Calculated properties

Compound & Case & Functional & Remark & Binding energy E$_b$ of the ruthenium 3d5/2 level with respect to the Fermi energy after calibration to one experimental line [eV] & E$_B$(Ru 3d5/2) − E$_B$(substrate Ru 3d5/2) [eV] \\
\hline
H-covered Ru(0001) (θ = 1 ML, fcc sites) & surface Ru atom (bonded to 3 H and 9 Ru, and to N of the adsorbate; 0.1 Å above the adsorbate-free surface's top heavy atom) beside intact adsorbed BuNH2, at a coverage of 0.99/nm² & RPBE ΔSCF on r2SCAN+rVV10 geometries & its lab check passed, but had no case like this & 279.96 & -0.04 \\